DFT results

Formula, Theory, Remark, "Surface migration energy by the hopping mechanism, easiest direction [eV]", Activation barrier for atomic exchange between the adatom and the surface layer [eV]
isolated Mo adatom on Mo(110) with 0.25 ML of Co substituted into the surface layer, RPBE, not checked against measurements; the added element's arrangement is assumed, 0.893, 1.020